First-principles data

NiPb3 (space group Pnma) / r²SCAN / density 11.56 g/cm³ / E_compound − E_competing phases 115 meV atom⁻¹ / cohesive energy Ec 3.16 eV atom⁻¹ / DOS(EF) 0.54 per eV per atom
MgZnTa4O12 (space group Cmmm) / HSE / density 8.11 g/cm³ / E_compound − E_competing phases 4 meV atom⁻¹